First-principles data

Within r2SCAN+SOC, the (101) surface of Mg3PtAu2 (P4/mmm) (9.1 Å film) is found to have a work function of 3.85 eV. Within HSE06, the (100) surface plane of PdCoAs₆ (C2/m, no. 12) (8.4 Å thick) is found to have a work function of 4.72 eV. Within HSE06, a sheet of MnSeF (P3m1) (1 layer) (remark: doubtful) is found to have a work function of 6.04 eV. The (110) surface plane of SnAu₃Ag (C2/c, no. 15) (9.1 Å thick) was studied in HSE06, where its work function equals 4.63 eV. Within HSEsol, the (010) surface plane of ordered CaGa₁.₅Al₀.₅ (Cm, no. 8) (9.0 Å thick) is found to have a work function of 3.84 eV. Within EV93, the (11-20) surface plane of Ni₂CoFe (P-3m1, no. 164) (6.2 Å thick) is found to have a work function of 3.75 eV. A (10-10)-oriented slab of PbZnYb (t ≈ 8 Å, outermost Zn atoms replaced with Hg) was studied in HSE06, where its work function equals 4.45 eV. Within HSE06, the (100) surface of Ti2Ru3Ni2Al3 (C2/m) (11.9 Å film) is found to have a work function of 3.70 eV. The (110) surface plane of ordered Hf₀.₂Ti₀.₈N (I4/mmm, no. 139) (6.4 Å thick) was studied in AM05, where its work function equals 2.54 eV. The (110) surface of ScVFe2 (P4/mmm) (6.2 Å film) was studied in r2SCAN (remark: doubtful), where its work function equals 4.01 eV. Within HSE06, the (110) surface plane of InPt₂Sc (P4/mmm, no. 123) (12.1 Å thick) is found to have a work function of 4.30 eV. Within LDA, the (100) surface plane of AlScGe (P4/nmm, no. 129) (7.7 Å thick) is found to have a work function of 3.89 eV.